Calculated properties

WSi2 (#139), C11b-type, uniaxial deformation normal to the (110) plane, zero transverse strain by r²SCAN (remark: past the first instability in r2SCAN) → true stress at 12% elongation 36.4 GPa, true stress at 15% elongation 40.0 GPa, true stress at 18% elongation 42.1 GPa, true stress at 21% elongation 43.0 GPa, true stress at 24% elongation 42.9 GPa, true stress at 27% elongation 42.1 GPa
BH* → B* + H* on F-precovered Mo(110) (10.7 F/nm²), supercell area of 1.12 nm² by rev-vdW-DF2 (remark: the layer has a lower arrangement that the search missed; the barrier may be too high, as the path starts above the reactants' lowest state) → B–H distance in the transition state, breaking bond 1.68 Å, ν_imag of the transition state (magnitude, slab frozen) 624 cm^-1, net Bader charge on the adsorbate in the activated complex -0.88 e, ZPE correction to the forward barrier -0.04 eV